DFT results

A (110)-oriented surface of CrGeO4 in I41md, #109 (4.4 Å thick film) was studied in HSEsol (remark: doubtful: this k-mesh is coarse for a metal), where its electron affinity (EA) equals 6.2 eV.

A (010)-oriented surface of ordered PbS0.2Se0.6Te0.2 in Cm, #8 (4.3 Å thick film) was studied in LDA, where its electron affinity (EA) equals 3.6 eV.

A (100)-oriented surface of hafnium germanate (HfGeO4) in P-421m, #113 (4.6 Å thick film) was studied in TASK, where its electron affinity (EA) equals 3.4 eV.

Within HISS, a (010)-oriented surface of BaYCuSe3 in P21/m, #11 (6.1 Å thick film) is found to have an electron affinity (EA) of 2.9 eV.

A 2D sheet of BiSb2GaTe6 in Cm, #8 (2-layer stack) was studied in r2SCAN+D3(BJ), where its electron affinity (EA) equals 4.4 eV.

A (001)-oriented surface of potassium hexafluoroantimonate (KSbF6) in Fm-3m, #225 (13.6 Å thick film) was studied in GGA-PBEsol, where its electron affinity (EA) equals 4.3 eV.

Within GGA-PBEsol, the (100) surface of Cs2AuH5 in I4mm (9.3 Å film) is found to have an electron affinity (EA) of 1.7 eV.

Within r²SCAN, a (11-20)-oriented surface of ordered In0.8Al0.2As0.6Sb0.4 in R3m, #160 (8.7 Å thick film) is found to have an electron affinity (EA) of 3.8 eV.

A 2D sheet of ordered W0.5Mo0.5S0.5Se1.5 in Pm, #6 (1L) was studied in r2SCAN+D3(BJ) (remark: doubtful), where its electron affinity (EA) equals 4.1 eV.

The (11-20) surface of In5NP2Sb2 in R3m (4.2 Å film) was studied in GGA-PBEsol, where its electron affinity (EA) equals 3.8 eV.

Within SCAN+rVV10, a (110)-oriented surface of YTaIr2Sb2 in Pmn21, #31 (12.0 Å thick film) is found to have an electron affinity (EA) of 3.8 eV.

A (11-20)-oriented surface of LiLuTe2 in R-3m, #166 (10.5 Å thick film) was studied in vdW-DF2, where its electron affinity (EA) equals 3.8 eV.

Within HSE06+D3, a 2D sheet of TeSe2 in R-3m, #166 (2-layer stack) is found to have an electron affinity (EA) of 5.1 eV.

A (111)-oriented surface of diamond (carbon) (d_slab = 6.2 Å, hydrogen termination) was studied in HSE, where its electron affinity (EA) equals 0.7 eV.

A (11-20)-oriented surface of SrLaAsS in R3m, #160 (4.3 Å thick film) was studied in r²SCAN, where its electron affinity (EA) equals 2.1 eV.

Within r²SCAN, a (11-20)-oriented surface of InMnVF6 in P312, #149 (8.2 Å thick film) is found to have an electron affinity (EA) of 4.2 eV.

A (110)-oriented surface of cesium peroxide (CsO) in Cmce, #64 (13.3 Å thick film) was studied in MS1, where its electron affinity (EA) equals 0.6 eV.

A 2D sheet of ordered W0.5Mo0.5STe in Pm, #6 (3-layer stack) was studied in rVV10 (remark: doubtful), where its electron affinity (EA) equals 5.0 eV.

Within r²SCAN, the (001) surface of FeTeO3F in P21/c (6.2 Å film) (remark: not the ground state) is found to have an electron affinity (EA) of 4.4 eV.

A 2D sheet of Bi2SSeI2 in Pm, #6 (1L) was studied in HSE06+D3 (remark: doubtful), where its electron affinity (EA) equals 4.3 eV.

A sheet of RhTeBr in P3m1 (1 layer) was studied in LDA (remark: doubtful), where its electron affinity (EA) equals 4.0 eV.

Within PBEsol+D3(BJ), a 2D sheet of magnesium metagermanate (MgGeO3) in P21/m, #11 (1L) is found to have an electron affinity (EA) of 3.9 eV.

Within HSE, a (10-10)-oriented surface of MgSc2SnO6 in P-3m1, #164 (8.7 Å thick film) is found to have an electron affinity (EA) of 3.4 eV.

Within GGA-PBEsol, a (010)-oriented surface of Mg3HfTi2N6 in C2/m, #12 (4.6 Å thick film) is found to have an electron affinity (EA) of 4.1 eV.